Simulation summary

Ga4TeSSe2 (P3m1), Sb substituting for S, 1 in 4 / r²SCAN+D3(BJ)-ATM (remark: doubtful: the moment doesn't fit the electron count, so bands are partly filled on this k-mesh) / total spin moment m_s of the cell: 0.556 μB / largest atomic spin magnetic moment: 0.057 μB
Ga2Al3 (No. 12) / DFT (PBEsol) (remark: doubtful) / density of electronic states g(E) within roughly 0.4 eV on either side of the Fermi level: 0.357 states/eV per atom
Al5CuNi4 (C2/m) / DFT (PBE) / average nearest-neighbor distance around Cu (CN = 10): 2.550 Å / average nearest-neighbor distance around Ni (CN = 10): 2.529 Å
SnS2 (tin(IV) sulfide) (No. 122), (110) facet, slab thickness = 7.6 Å / DFT-LDA / mean NN distance: 2.327 Å / slab thickness between the outermost nuclei: 6.293 Å / minimum atomic pair distance r_min: 2.210 Å
Ti2MoCN2 (No. 187), substitutional oxygen on the nitrogen site (O(N)), site fraction 1/8 / DFT (PBEsol) / lattice parameter a: 2.882 Å / lattice constant c: 8.290 Å / average of the 6 shortest interatomic distances from the doping site: 2.203 Å / per-atom volume change ΔV/V_0: 0.248 %
WMoSi4 (No. 12), (100) facet, slab thickness = 15.7 Å / DFT (PBEsol) / density of electronic states g(E) within roughly 0.2 eV on either side of the Fermi level: 0.304 states/eV per atom
Cd3MnTe4 (Pmm2), I substituting for Te (next to 3 Cd and 1 Mn), 1 in 16 / DFT (r2SCAN) / energy of substitution: 1.07 eV
Hf4CN3 (No. 139), neutral hafnium-site vacancy (V(Hf)) (next to 2 C and 4 N), 32 atoms per supercell / DFT (r2SCAN) / density of electronic states g(E) within roughly 0.4 eV on either side of the Fermi level: 0.204 states/eV per atom
zinc-blende gallium(III) arsenide, (110) facet, slab thickness = 16.3 Å / optB88-vdW / IP: 5.02 eV; vs expt.: ionisation energy = 5.47 eV ((110) face, 300 K, photoelectric threshold)
MgZn2Te3 (No. 156) / DFT (r2SCAN) / lattice parameter a: 4.395 Å / lattice constant c: 10.84 Å
Li2Ga2SO3 (Pc) / DFT (PBEsol) / theoretical band gap E_g: 2.99 eV
BiSbS3 (C2/m), sheet, 2 layers / HSE06@PBE / conduction band minimum below the vacuum level: 4.73 eV
Li3Sb (lithium antimonide) (No. 225), neutral hydrogen interstitial (H(i)), 32 atoms per supercell / DFT (r2SCAN) (remark: doubtful) / total spin moment m_s of the cell: 0.954 μB
CsCaYTe3 (Cmcm), Bi substituting for Te (4-fold site), 1 in 18 / DFT (PBE) / theoretical largest spacing between adjacent energy levels near the Fermi level: 1.040 eV / theoretical HOMO-LUMO gap: 0.167 eV
PaSO (No. 216), substitutional nitrogen on the sulfur site (N(S)), site fraction 1/8 / DFT (r2SCAN) / density of electronic states g(E) within roughly 0.4 eV on either side of the Fermi level: 1.310 states/eV per atom
MoGeSi (No. 107), (110) facet, slab thickness = 9.3 Å / DFT (PBEsol) / density of electronic states g(E) within roughly 0.2 eV on either side of the Fermi level: 0.577 states/eV per atom
Li2TaNbO6 (No. 146), neutral niobium on the tantalum site (Nb(Ta)), 40 atoms per supercell / HSE06@PBE / theoretical largest spacing between adjacent energy levels near the Fermi level: 5.484 eV / theoretical HOMO-LUMO gap: 5.484 eV
TiS (titanium(II) sulfide) (No. 187), (11-20) facet, slab thickness = 8.2 Å / DFT (PBE) / work function: 3.69 eV
rutile hafnia, substitutional fluorine on the oxygen site (F(O)), 12.5% F doping / DFT (r2SCAN) / lattice parameter a: 4.888 Å / lattice constant c: 3.194 Å / average of the 3 shortest interatomic distances from the doping site: 2.288 Å / per-atom volume change ΔV/V_0: 2.552 %
SbPbAsO6 (No. 149), (11-20) facet, slab thickness = 10.4 Å / DFT (r2SCAN) / conduction band minimum below the vacuum level: 4.36 eV
In4PAs3 (No. 25), substitutional sulfur on the arsenic site (S(As)) (site 1 of 2), site fraction 1/12 / revPBE / theoretical HOMO-LUMO gap: 0.000 eV
Heusler TiFe2Sn (Fm-3m), (110) surface, 4.2 Å film / DFT (PBE) (remark: doubtful) / work function: 4.13 eV
TaVN2 (No. 187), (11-20) facet, slab thickness = 4.3 Å / MACE-MPA-0 (machine-learned potential) / specific surface energy: 2.04 J m⁻²
InGaO3 (No. 194), substitutional tin on the gallium site (Sn(Ga)), site fraction 1/6 / r²SCAN+D3(BJ) / theoretical largest spacing between adjacent energy levels near the Fermi level: 1.381 eV / theoretical HOMO-LUMO gap: 0.000 eV; vs expt.: undoped InGaO3 (β-Ga2O3 type, C2/m): band gap = 3.3 eV (approximate)
ScAlO3 perovskite (Pnma), (001) surface, 7.5 Å film / rigid-ion Morse (force field) / specific surface energy: 2.26 J m⁻²
Ta2SSe3 (No. 6), freestanding sheet, 1 monolayer / PBE+D3(BJ) / formation energy from the elements: -0.79 eV atom⁻¹
Y2TaNbO8 (C2) / DFT (r2SCAN) / lattice parameter a: 7.026 Å / lattice constant b: 10.98 Å / lattice constant c: 5.075 Å / cell angle beta (conventional cell): 131.1 °
Al3Ag (No. 221) / DFT (r2SCAN) (remark: doubtful: it includes the strain energy of another functional's geometry) / mixing energy relative to Al and Ag in the Fm-3m structure: 70.44 meV atom⁻¹
InGaAs2 (No. 156) / DFT (PBEsol) (remark: doubtful: the cell and its end members may not have kept one structure) / InAs–GaAs mixing energy (P63mc endmembers as reference): 29.48 meV atom⁻¹
LaScO3 (C2/m) / MS2 (remark: doubtful: it includes the strain energy of another functional's geometry) / formation energy from the elements: -3.63 eV atom⁻¹
tetragonal rutile vanadium dioxide, (100) facet, slab thickness = 6.8 Å / DFT (PBEsol) / density of electronic states g(E) within roughly 0.2 eV on either side of the Fermi level: 0.427 states/eV per atom / spin polarization near the Fermi level: 76.14 % / largest atomic spin magnetic moment: 1.442 μB
BiSbTe3 (No. 160), freestanding sheet, 2 ML / r²SCAN+D3(BJ) (remark: doubtful) / IP: 4.95 eV